Crystal & System & Theory & Remark & ¹⁷O quadrupolar coupling constant C_Q [MHz] \\
\hline
low-density non-crystalline InGaZnO$_{4}$ (mass density 5.53 g/cm³) & O atom (bonded to 1 Ga and 2 Zn at 1.81 to 1.95 Å), quenched sample no. 3, free of defects & LAK on r2SCAN geometries & such values missed their lab check; a learned potential made the glass & 4.62 \\